DFT results

O diffusion along the W Σ13(431)[-111] symmetric tilt GB (bcc) was studied in r2SCAN meta-GGA (remark: this method missed its lab check), where its segregation energy relative to the most stable site in bulk W (negative = favourable) equals -3.07 eV.